First-principles data

According to BEEF-vdW, Ta(V) in hexagonal VB2 (substitution level 1/8) has a DOS within ~0.4 eV of E_F of 0.419 states/eV per atom.

According to PBEsol, Ba3Au (R-3m, no. 166) has a calculated energy gap of 0.00 eV.

According to r²SCAN+rVV10, a (110)-oriented surface of K3Sb2 (C2/c, no. 15) (t_film = 6.4 Å) has a surface formation energy of 0.25 J/m^2.

According to LDA, Cu6Pd2Sn3 (C2/m, no. 12) (remark: doubtful: it includes the strain energy of another functional's geometry) has an E_f of -0.07 eV atom⁻¹.

According to PBEsol, Cu(Ca) in Ca6VO8 (Fm-3m, no. 225) (substitution level 1/12) has an average distance from the impurity site to the 6 nearest atoms of 2.370 Å and a ΔV/V (per-atom volumes) of -1.253 %.

According to GAM, a thin film exposing the (11-20) face of Rb3HCl2 (≈9-Å-thick layer, film plane {110} in the underlying cubic frame) has an ionization potential of 3.74 eV.

At the PBEsol level, a (10-10)-oriented surface of Ba2Ag (P-3m1, no. 164) (t_film = 16.4 Å) shows a vacuum work function of 2.34 eV.

According to PBEsol, SrAu2SnSe4 (I222, no. 23) has a volume of 27.0 Å³/atom.

According to rSCAN, Y2Ga4ScAlN8 (Amm2) (remark: doubtful: it includes the strain energy of another functional's geometry) has an E_f of -1.08 eV atom⁻¹.

According to PBEsol, ordered CsPbI0.5Br2.5 (Cm, no. 8) has a bulk modulus K of 17 GPa.

According to r2SCAN, Li(Ga) in LaScGa2 (P4/mmm, no. 123) (x_Li = 25%) has a DOS within ~0.4 eV of E_F of 0.623 states/eV per atom.

At the PBE0-1/3 level, As(O) (1-fold site) in α-V2O5 (Pmmn, no. 59) (substitution level 1/20) shows a total spin moment m_s of the cell of 5 μ_B and a maximum site-projected spin moment of 0.866 μ_B.